Calculated properties

H-terminated Si(110) (one H per surface Si atom), band of the antisymmetric Si-C stretch of CH3 bonded to Si (mixed with the rock of CH3 bonded to Si; 2 modes per cell) at the reacting site after the step Si-H* + SiMe3(NMe2) → Si-SiMe3* + HNMe2, cell covering 1.3 square nanometres by GGA-PBEsol (remark: not checked against measurements; the product may have lower forms) => IR intensity per cell from the dynamic dipole normal to the surface 0.0 km/mol